According to r2SCAN, Cs3NdCr3O12 in C2/c has an occupation n_5p per Cs atom of 5.9, an occupied Cs 5p band centre relative to the VBM of -5.87 eV, an occupation n_5d per Nd atom of 1.1, an occupied Nd 5d band centre relative to the VBM of -2.77 eV, an occupation n_3d per Cr atom of 3.9 and an occupied Cr 3d band centre relative to the VBM of -3.46 eV.